formula; case; theory; remark; result
clean W(110) surface; "reaction Zr(NMe2)4 → Zr(NMe2)3* + NMe2* (Zr(NMe2)4 = tetrakis(dimethylamido)zirconium) at a full inhibitor layer of aniline (bound by aniline → C6H6N* + ½ H2; 2.7 per nm²), surface cell area 1.48 nm²"; optB88-vdW//r²SCAN+rVV10; "not checked against measurements; an unconfirmed saddle"; "ETS relative to the separated reactants 1.00 eV; reaction barrier from the adsorbed state 2.17 eV; inhibitor-induced shift in transition-state energy (inhibited minus uninhibited surface, each at its best site) 4.12 eV"
clean Ru(0001) surface; "reaction Si(OH)(OtBu)3 → Si(OH)(OtBu)2* + OtBu* (Si(OH)(OtBu)3 = tris(tert-butoxy)(hydroxy)silane) at a full inhibitor layer of butanethiol (bound by BuSH → C4H9S* + ½ H2; 5.7 per nm²), surface cell area 1.57 nm²"; rev-vdW-DF2//r²SCAN+rVV10; "not checked against measurements; a surface atom is drawn up, over an unknown barrier; from a constrained structure, not a true saddle"; "ETS relative to the separated reactants 6.81 eV; reaction barrier from the adsorbed state 7.45 eV; inhibitor-induced shift in transition-state energy (inhibited minus uninhibited surface, each at its best site) 7.72 eV"
amorphous HfO2 with 6.7 OH per nm²; "reaction O-H* + HfCp(NMe2)3 → O-Hf(C5H5)(NMe2)2* + HNMe2 (HfCp(NMe2)3 = (cyclopentadienyl)tris(dimethylamido)hafnium) at a full inhibitor layer of trimethoxy(phenyl)silane (bound by SiPh(OMe)3 + H* → SiC8H11O2* + CH4O; 2.5 per nm²), 1.19 nm² cell"; optB88-vdW//r²SCAN+rVV10; "not checked against measurements; a structure isn't fully relaxed; from a constrained structure, not a true saddle; one patch of a glass that a learned potential made"; "ETS relative to the separated reactants 5.13 eV; reaction barrier from the adsorbed state 6.19 eV; inhibitor-induced shift in transition-state energy (inhibited minus uninhibited surface, each at its best site) 6.86 eV"
clean (100) surface of TiN; "reaction Mo(cht)(CO)3 → Mo(cht)(CO)2* + CO* (Mo(cht)(CO)3 = tricarbonyl(cycloheptatriene)molybdenum) at a full inhibitor layer of acetylacetone (enol) (bound by Hacac → C5H7O2* + ½ H2; 3.4 per nm²), surface cell area 1.78 nm²"; optB88-vdW//r²SCAN+rVV10; "not checked against measurements; from a constrained structure, not a true saddle"; "ETS relative to the separated reactants 3.67 eV; inhibitor-induced shift in transition-state energy (inhibited minus uninhibited surface, each at its best site) 4.52 eV"
Si(100)-(2×1), with one Cl on each dimer atom; reaction Ru(PhEt)(Et-chd) → Ru(PhEt)* + Et-chd (Ru(PhEt)(Et-chd) = (1-ethyl-1,4-cyclohexadiene)(ethylbenzene)ruthenium), 1.18 nm² cell; optB88-vdW//r²SCAN+rVV10; "r2SCAN+rVV10 missed its lab check on barriers; a lower path may exist; a spin crossing wasn't calculated; crowded by its periodic images"; ETS relative to the separated reactants 0.98 eV
clean Cu(110) surface; "reaction [C6H6N]* + HfCl4 → Cl* + [C6H6N]HfCl3* at a full inhibitor layer of aniline (bound by aniline → C6H6N* + ½ H2; 3.7 per nm²), surface cell area 1.08 nm²"; rev-vdW-DF2//r²SCAN+rVV10; "not checked against measurements; the top may be a constrained point on the way into the layer"; "ETS relative to the separated reactants 0.28 eV; reaction barrier from the adsorbed state 0.76 eV"
wurtzite CoO(0001) with 5.7 bridging OH per nm² (a model of cobalt's native oxide); "reaction O-H* + MoO2Cl2 → O-MoO2Cl* + HCl at a full inhibitor layer of butylphosphonic acid (bound by BuPO3H2 → PC4H10O3* + H*; 2.8 per nm²), 1.40 nm² cell"; optB88-vdW//r²SCAN+rVV10; "not checked against measurements; an unconfirmed saddle; its electronic state is in doubt; this method nearly closes the oxide's gap"; "ETS relative to the separated reactants -0.48 eV; reaction barrier from the adsorbed state 0.76 eV; inhibitor-induced shift in transition-state energy (inhibited minus uninhibited surface, each at its best site) 0.95 eV"
amorphous SiO2 with 4.1 OH per nm²; "reaction RuCpEt(CO)2 → Ru(C5H5)Et(CO)* + CO (RuCpEt(CO)2 = dicarbonyl(cyclopentadienyl)(ethyl)ruthenium) at a full inhibitor layer of acetic acid (bound by AcOH + OH* → C2H3O2* + H2O; 3.4 per nm²), less one molecule per cell,, 1.45 nm² cell"; r²SCAN+rVV10; "not checked against measurements; an unconfirmed saddle; one patch of a glass that a learned potential made; the slab has a lower form"; "ETS relative to the separated reactants 1.63 eV; reaction barrier from the adsorbed state 2.38 eV; inhibitor-induced shift in transition-state energy (inhibited minus uninhibited surface, each at its best site) 0.29 eV"
clean Mo(110) surface; "reaction [C4H11O3Si]H* + MoCl5 → [C4H11O3Si]MoCl4* + HCl at a full inhibitor layer of butyltrihydroxysilane (bound by Si(nBu)(OH)3 → SiC4H11O3* + ½ H2; 5.2 per nm²), surface cell area 1.54 nm²"; r²SCAN+rVV10; "not checked against measurements; an unconfirmed saddle; the reference layer relaxed to a lower form"; ETS relative to the separated reactants -0.26 eV
bare Co(0001); "reaction Ru(EtCp)2 → C14H17Ru* + H* (by C-H scission; Ru(EtCp)2 = bis(ethylcyclopentadienyl)ruthenium) at a full inhibitor layer of trimethoxy(propyl)silane (bound by Si(nPr)(OMe)3 → SiC6H15O3* + ½ H2; 1.4 per nm²), 1.47 nm² cell"; r²SCAN+rVV10; "not checked against measurements; an unconfirmed saddle; the inhibitors move aside, over an unknown barrier"; "ETS relative to the separated reactants 0.08 eV; reaction barrier from the adsorbed state 1.01 eV; inhibitor-induced shift in transition-state energy (inhibited minus uninhibited surface, each at its best site) 0.69 eV"
clean Rh(111) surface; "reaction [C6H6N]* + Ru(tmm)(CO)3 → [C6H6N]Ru(tmm)(CO)2* + CO (Ru(tmm)(CO)3 = tricarbonyl(trimethylenemethane)ruthenium) at a full inhibitor layer of aniline (bound by aniline → C6H6N* + ½ H2; 3.0 per nm²), surface cell area 0.99 nm²"; r²SCAN+rVV10; "not checked against measurements; an unconfirmed saddle; r2SCAN+rVV10's magnetism here may be an artefact"; "ETS relative to the separated reactants 1.33 eV; reaction barrier from the adsorbed state 2.13 eV"